formula; space group; method; average distance between Ga and its 4 nearest neighbours [angstrom]; average distance between Al and its 4 nearest neighbours [angstrom]
In4AlGa3P6As2; Pm; GGA-PBE; 2.452; 2.439